Simulation summary

HSE06 gives a pair made of a lithium-on-gallium substitution and a titanium-on-gallium substitution in beta-Ga2O3 (defect charge 0, S = 1/2, Ga positions (4 × O, d_avg = 1.84 Å) and (6 × O, d_avg = 2.00 Å), ~C1 point symmetry) a summed spin population Σρ(Ga) of -0.02 electrons, a summed spin population Σρ(Li) of 0.00 electrons, a summed spin population Σρ(O) of 1.02 electrons and a summed spin population Σρ(Ti) of 0.00 electrons.
r²SCAN on HSE06 geometries predicts that a pair made of a manganese-on-gallium substitution and a gallium vacancy defect in GaN (net charge -3, S = 2 spin state, roughly Cs-symmetric) (remark: may be spin-contaminated) has a summed spin population Σρ(Ga) of 0.13 electrons, a summed spin population Σρ(Mn) of 3.83 electrons and a summed spin population Σρ(N) of 0.04 electrons.